DFT results

* Ca4Fe4P4CN3 [#107]: SevenNet-l3i5 (machine-learned potential) enthalpy of formation -0.67 eV atom⁻¹
* C10H10Br4N2Zn [#14]: r²SCAN+D3(BJ)-ATM enthalpy of formation -0.31 eV atom⁻¹
* IrNi4Ag3 intermetallic [#156]: DFT (r2SCAN) (remark: doubtful: it includes the strain energy of another functional's geometry) enthalpy of formation 0.20 eV atom⁻¹
* SnPTe3 [#148]: rev-vdW-DF2 enthalpy of formation 0.09 eV atom⁻¹
* SrPb4Te2Se3 [#8]: PET-OMat-S (machine-learned potential) enthalpy of formation -0.77 eV atom⁻¹
* Cu2Te3 [R-3m]: rVV10 enthalpy of formation 0.05 eV atom⁻¹
* MnFe3Co [I4mm]: SevenNet-l3i5 (machine-learned potential) (remark: doubtful: it relaxed to a cell whose proportions differ from the given one's by over 8%) enthalpy of formation -0.09 eV atom⁻¹
* La2LuAg intermetallic [#139]: DFT (PBEsol) enthalpy of formation -0.11 eV atom⁻¹